Calculations on CaZnAs in C2/m, no. 12 with PBEsol yield a bulk modulus of 56 GPa.
Calculations on CaCoGe in P4/nmm with HSE06 yield a formation energy of -0.3 eV per atom.
With r²SCAN, we obtain for inverse Heusler Mn₂CoGe (+1.2% uniaxial strain along [110]) a density of states within about 0.2 eV of the Fermi level of 0.891 states/eV per atom, a mean Fermi velocity of 2.848 10⁵ m/s, a spin polarisation near the Fermi level of -42.83 % and a largest spin moment on one atom of 3.042 μB.
Calculations on Nb₈Ni₃Ru in C2/m, no. 12 with MACE-MPA-0 (machine-learned potential) yield a shear modulus (Hill average) of 47.45 GPa, a Young's modulus (Hill average) of 131.7 GPa, a Poisson's ratio (Hill average) of 0.388, a longitudinal speed of sound in a polycrystal of 5.416 km/s, a transverse speed of sound in a polycrystal of 2.318 km/s and an elastic Debye temperature of 309.6 K.